First-principles data

At the GFN1-xTB (tight binding) level, SnPb$_3$Te$_4$ (Pm$\bar{3}$m, cubic) shows an isotropic aggregate V$_P$ of 4.394 km s⁻¹, a polycrystalline shear wave velocity of 2.465 km s⁻¹ and a Debye temperature (elastic) of 266.6 K. At the GGA-PBE level, HfZrTaN3 (P3m1) (at 5 GPa) shows a V/N of 11.3 A^3/atom. At the SevenNet-0 (machine-learned potential) level, RuCo$_3$Si$_8$ (R$\bar{3}$m, rhombohedral) (at 2 GPa) shows a V/N of 13.3 A^3/atom. At the PBE+D3(BJ) level, CsLuC$_2$O$_6$ (C2/c, monoclinic) shows a V/N of 15.4 A^3/atom. At the GGA-PBEsol level, ordered CoGe$_{0.5}$Si$_{0.5}$ (P4/mmm, tetragonal) shows a net magnetic moment μ of 0.29 Bohr magnetons per atom. According to HSE06@PBE, aluminum nitride (P6$_3$/mmc, hexagonal) (at 2 GPa) has a computed band gap of 2.93 eV. In experiments on AlN (P63mc) at ambient pressure, the band gap is 6.28 eV. According to PET-OMat-S (machine-learned potential), PtVCSn (P3m1, trigonal) (at 12 GPa) has a V/N of 15.6 A^3/atom. According to GGA-PBE, MgGeSi (R3m, rhombohedral) has a calculated density of 3.395 g/cm^3, a mean NN distance of 2.609 Å, an a of 3.848 Å, a c-axis length of 14.30 Å and an average nearest-neighbor distance at the 8-coordinate Mg site of 2.894 Å.